When the reaction O-H* + SiMe2(NMe2)2 → O-SiMe2(NMe2)* + HNMe2 (SiMe2(NMe2)2 = bis(dimethylamino)dimethylsilane) on methylated amorphous SiO2 (a model of SiOCH), with 2.8 Si-CH3 and 1.4 OH per nm² (1.45 nm² cell) is calculated with optB88-vdW//r2SCAN+rVV10 (remark: r2SCAN+rVV10 missed its lab check on barriers; one patch of a glass that a learned potential made; the slab may have a lower form), the ΔE‡ (from the adsorbed state) is 0.52 eV and the apparent activation energy relative to the separated reactants is -0.58 eV.